DFT results

We ran HSE06 on La3ScO (Pm-3m) and found that its Hill-averaged Poisson ratio is 0.269, its isotropic aggregate V_P is 4.111 km/s, its transverse sound velocity v_t of the polycrystalline aggregate is 2.312 km/s and its Debye temperature derived from elastic moduli is 255.3 K.
We ran r2SCAN+rVV10 on Ge2Bi2S5 (P-3m1) (remark: without LO-TO splitting) and found that its highest-frequency Γ mode without LO–TO splitting is 281 cm^-1.
When Zn2CdS2Se (Cmc2_1) is calculated with r2SCAN, the E_form is -0.9 eV/atom.
We ran AM05 on WRu2Ni (I4/mmm) and found that its calculated band gap E_g is 0.0 eV.
We ran r2SCAN on RaSrSTe (R3m) (+3% axial strain in the [0001] direction) (remark: without LO-TO splitting) and found that its highest-frequency Γ mode without LO–TO splitting is 178 cm^-1.
When RhNiCuSn (F-43m) is calculated with PET-OMat-S (machine-learned potential) (remark: without LO-TO splitting), the highest-frequency Γ mode without LO–TO splitting is 208 cm^-1.
When Y6AlGaN2 (Fm-3m) (+6.75% shear strain between [110] and [001]) is calculated with HISS (remark: without LO-TO splitting), the highest-frequency Γ mode without LO–TO splitting is 452 cm^-1.
We ran WC on Mg2AgZn2Hg (C2/m) ((001) plane strained biaxially by +0.75%) and found that its near-Fermi-level density of states (DOS, window half-width ≈ 0.2 eV) is 0.269 states/eV per atom.
When Ti2Mo2S5Te3 (P3m1) (+2.25% uniaxial strain along [1-100]) is calculated with HSE12s, the calculated band gap E_g is 0.0 eV.
When HgZn3Se2Te2 (P3m1) (+3% uniaxial strain along [11-20]) is calculated with r2SCAN, the strain energy E_s is 4.036 meV per atom and the uniaxial stress (+ tensile, − compressive) is 1.562 GPa.
When W8Pd (I4/mmm) is calculated with PBEsol, the theoretical density is 18.58 g/cm^3, the mean nearest-neighbour (NN) spacing is 2.699 Å, the length of lattice vector a is 9.412 Å, the cell parameter along the c axis is 3.183 Å and the average first-shell bond length around the W site is 2.840 Å.
When In2GaN3 (P-3m1) is calculated with HSE06@PBE, the calculated band gap E_g is 1.4 eV.